Calculated properties

Ru(Me-amd)2(CO)2 adsorbed on Ru(0001) precovered with 23.9 B per nm², 1.59 nm² cell, Me-amd: N,N'-dimethylacetamidinate by rev-vdW-DF2 (remark: this method missed its lab check on clean surfaces; the surface itself rearranges; the search may have missed a lower arrangement of the layer) → adsorption energy (negative if bound) -2.92 eV